Calculated properties

Calculations on an adlayer of vtms on Al/Cu-terminated η2-CuAl(001) (axes b < c < a) (1.48 nm² cell, vtms: vinyltrimethylsilane, SiC5H12) with r²SCAN+rVV10//rev-vdW-DF2 (remark: not checked against measurements) yield an integral adsorption energy per adsorbate at 0.7 nm⁻² (negative if bound) of -1.64 eV, an integral adsorption energy per adsorbate at 1.4 nm⁻² (negative if bound) of -1.63 eV, an integral adsorption energy per adsorbate at 2.0 nm⁻² (negative if bound) of -1.56 eV and an integral adsorption energy per adsorbate at 2.7 nm⁻² (negative if bound) of -1.38 eV. Calculations on NO adsorbed on Rh(100) (slab cell with a surface area of 1.16 nm²) with optB88-vdW//rev-vdW-DF2 yield an integral adsorption energy per adsorbate at 0.9 nm⁻² (negative if bound) of -2.69 eV, an integral adsorption energy per adsorbate at 3.4 nm⁻² (negative if bound) of -2.70 eV, an integral adsorption energy per adsorbate at 5.2 nm⁻² (negative if bound) of -2.66 eV, an integral adsorption energy per adsorbate at 6.9 nm⁻² (negative if bound) of -2.65 eV, an integral adsorption energy per adsorbate at 8.6 nm⁻² (negative if bound) of -2.61 eV and an integral adsorption energy per adsorbate at 10.3 nm⁻² (negative if bound) of -2.54 eV. Calculations on an adlayer of CO on Al/Cu-terminated θ-CuAl2(101) (1.41 nm² cell) with rev-vdW-DF2 (remark: not checked against measurements; at best metastable in rev-vdW-DF2; a forced packing, past saturation) yield an integral adsorption energy per adsorbate at 15.6 nm⁻² (negative if bound) of -0.50 eV. With optB88-vdW//rev-vdW-DF2, we obtain for an adlayer of CH3 on Ir(100) (1.19 nm² cell) an integral adsorption energy per adsorbate at 0.8 nm⁻² (negative if bound) of -2.33 eV, an integral adsorption energy per adsorbate at 3.4 nm⁻² (negative if bound) of -2.36 eV, an integral adsorption energy per adsorbate at 5.0 nm⁻² (negative if bound) of -2.37 eV, an integral adsorption energy per adsorbate at 6.7 nm⁻² (negative if bound) of -2.38 eV, an integral adsorption energy per adsorbate at 8.4 nm⁻² (negative if bound) of -2.24 eV and an integral adsorption energy per adsorbate at 10.1 nm⁻² (negative if bound) of -2.07 eV.